AgCuY$_4$ (P4/mmm, tetragonal)
functional: DFT-r2SCAN
mean Bader charge (Y): 0.97 e
mean Bader charge (Cu): -1.82 e
mean Bader charge (Ag): -1.73 e

Sr2PdAu3As4 (P-4m2)
functional: DFT-r2SCAN
states at the Fermi level: 0.37 per eV per atom

BePd$_2$ (I4/mmm, tetragonal)
functional: DFT-r2SCAN
resistivity times mean free path along worst axis: 10.0 ×10⁻¹⁶ Ω m²

Ac2HgO2S2 (P-3m1)
functional: r²SCAN+rVV10
distance to the next valence band: 0.00 eV

CaPdSb (Pnma, orthorhombic)
functional: DFT-r2SCAN
interband ε2 (3 eV): 11
interband ε2 (5 eV): 6.3

Co$_2$LaSi$_2$Sr (P4mm, tetragonal)
functional: DFT-r2SCAN
mean Bader charge (Sr): 1.23 e
mean Bader charge (La): 1.05 e
mean Bader charge (Co): -0.62 e
mean Bader charge (Si): -0.52 e

NbZr$_5$ (P$\bar{6}$2m, hexagonal)
functional: DFT-r2SCAN
reflectance (450 nm): 61 %
reflectance (550 nm): 65 %
reflectance (633 nm): 65 %
reflectance (650 nm): 64 %

V2Ru5Ge (Pbam)
functional: DFT-r2SCAN
plasma frequency: 2.81 eV
rms Fermi velocity: 2.75 ×10⁵ m/s
resistivity times mean free path: 18.7 ×10⁻¹⁶ Ω m²
lowest plasma frequency: 2.26 eV
highest plasma frequency: 3.25 eV
resistivity times mean free path along best axis: 13.6 ×10⁻¹⁶ Ω m²

Nb6FePd (I4/mmm)
functional: DFT-r2SCAN
mean Bader basin volume (Nb): 16.7 Å³
mean Bader basin volume (Fe): 15.8 Å³
mean Bader basin volume (Pd): 19.8 Å³

TaNbSe4 (P-6m2)
functional: r²SCAN+rVV10
bulk over shear modulus: 1.58
longitudinal sound speed: 3.37 km/s
transverse sound speed: 1.98 km/s
mean sound speed: 2.19 km/s
Debye temperature: 232 K
minimum lattice thermal conductivity: 0.51 W/(m K)

CuGe$_4$Ho$_2$O$_{12}$ (P$\bar{1}$, triclinic)
functional: DFT-HSE06
remark: 4f levels left out
theoretical least direct gap: 4.60 eV

Ba$_2$Ca$_2$SSb$_2$ (I4/mmm, tetragonal)
functional: r²SCAN+rVV10
mean Bader charge (Ba): 1.34 e
mean Bader charge (Ca): 1.42 e
mean Bader charge (Sb): -1.99 e
mean Bader charge (S): -1.54 e